We ran hybrid DFT (HSE06) on a two-dimensional (2D) nanosheet of In<sub>6</sub>Ga<sub>2</sub>Se<sub>6</sub>TeS (remark: doubtful: it includes the strain energy of another functional's geometry) and found that its alloy formation energy referenced to the corresponding In<sub>3</sub>GaSe<sub>3</sub>S and In<sub>3</sub>GaSe<sub>3</sub>Te sheets is -1.340 meV atom⁻¹.